At the DFT-r2SCAN level, a (110)-oriented surface of NaCl-type RhH (top layer a half-occupied layer of RhH, then RhH) shows an E_surf of 1.7 J/m².
At the DFT-r2SCAN level, the (0001) surface of BaGa2H2 (P-3m1) (ending in half a plane of Ba over H) shows an E_surf of 0.8 J/m².
At the r2SCAN+U level, a (110)-oriented surface of CrVO4-type TiPO₄ (top layer P, then O) shows an E_surf of 1.3 J/m².
At the DFT-r2SCAN level, a (221)-oriented surface of B4 Os1 Pu1 (Cmmm) (top layer 2 B, then B) shows an E_surf of 2.3 J/m².